Computed values

formula & space group & system & functional & remark & result \\
\hline
Ga$_{2}$Ni$_{3}$Sc & P6$_{3}$/mmc, No. 194 & (10-10) facet, film thickness 3.5 Å & GGA-PBEsol & - & electron work function 4.46 eV \\
K2B2S7 & P-1 & neutral S vacancy (site 2 of 4), 44-atom cell, from the pure elements & MS1 & doubtful: it includes the strain energy of another functional's geometry & ΔE$_{f}$ 0.82 eV \\